Formula	Space group	Theory	Electronic DOS in a window of about ±0.2 eV centered on the Fermi energy [states/eV per atom]
Hf-Rh-In compound Hf<sub>6</sub>RhIn<sub>2</sub>	P-62m, hexagonal	DFT (r2SCAN)	0.939